Ba$_{10}$Br$_4$ClN$_5$ [R$\bar{3}$m, no. 166] by PET-OMat-S (machine-learned potential) → average volume per atom 30 Å³ per atom